DFT results

* a-Si₃N₄ with 4.3 NH₂/nm² and 4.3 NH/nm², HfCl4 adsorbed on a full inhibitor layer of 1,2,4-triazole (bound by triazole + NH2* → C2H2N3* + NH3; 3.4 per nm²), surface cell area 1.16 nm², p = 10 Pa: transition-state theory on r2SCAN+rVV10 (remark: not checked against measurements; one patch of a glass that a learned potential made; the slab has a lower form; with estimated vibrations) log10 of the equilibrium site occupancy (fraction of sites) by the intact molecule at 250 °C, neglecting reactions 0.0
* amorphous SiO2 with 4.1 OH per nm², bis(ethylcyclopentadienyl)ruthenium adsorbed on a full inhibitor layer of butyltrihydroxysilane (bound by Si(nBu)(OH)3 + H* → SiC4H11O2* + H2O; 2.8 per nm²), 1.45 nm² cell, gas at 10 Pa: transition-state theory on optB88-vdW//r2SCAN+rVV10 (remark: not checked against measurements; one patch of a glass that a learned potential made; the slab has a lower form; with estimated vibrations) log10 of the equilibrium site occupancy (fraction of sites) by the intact molecule at 250 °C, neglecting reactions -3.5
* bare W(110), bis(cyclopentadienyl)dihydridomolybdenum adsorbed on a full inhibitor layer of aniline (bound by aniline → C6H6N* + ½ H2; 2.0 per nm²), 1.48 nm² cell, gas at 10 Pa: transition-state theory on r2SCAN+rVV10 (remark: not checked against measurements; with estimated vibrations) log10 of the equilibrium site occupancy (fraction of sites) by the intact molecule at 250 °C, neglecting reactions -0.1
* amorphous Al₂O₃ film surface with an areal OH density of 7.2/nm², isopropoxodimethylaluminium adsorbed on a full inhibitor layer of acetylacetone (enol) (bound by Hacac + OH* → C5H7O2* + H2O; 3.6 per nm²), surface cell area 1.11 nm², p = 10 Pa: transition-state theory on ωB97M-V//r2SCAN+rVV10 (remark: not checked against measurements; one patch of a glass that a learned potential made; the slab has a lower form; with estimated vibrations) log10 of the equilibrium site occupancy (fraction of sites) by the intact molecule at 250 °C, neglecting reactions -1.5
* Ru(0001) (clean surface), tetrakis(dimethylamido)titanium adsorbed on a full inhibitor layer of butanethiol (bound by BuSH → C4H9S* + ½ H2; 5.7 per nm²), less one molecule per cell,, surface cell area 1.57 nm², p = 10 Pa: transition-state theory on optB88-vdW//r2SCAN+rVV10 (remark: not checked against measurements; with estimated vibrations) log10 of the equilibrium site occupancy (fraction of sites) by the intact molecule at 250 °C, neglecting reactions -7.4
* amorphous HfO₂ film surface with an areal OH density of 6.7/nm², tetrakis(dimethylamido)hafnium adsorbed on a full inhibitor layer of 1,2,4-triazole (bound by triazole + OH* → C2H2N3* + H2O; 4.2 per nm²), less one molecule per cell,, surface cell area 1.19 nm², p = 10 Pa: transition-state theory on optB88-vdW//r2SCAN+rVV10 (remark: not checked against measurements; one patch of a glass that a learned potential made; with estimated vibrations) log10 of the equilibrium site occupancy (fraction of sites) by the intact molecule at 250 °C, neglecting reactions -9.5